First-principles data

CsLaMgTe3 (Cmcm) was studied in HSE06, where its magnetic moment per atom equals 0.00 Bohr magnetons per atom.
CaIr2P2 (P3221) was studied in HSE06, where its theoretical bandgap energy equals 0.73 eV.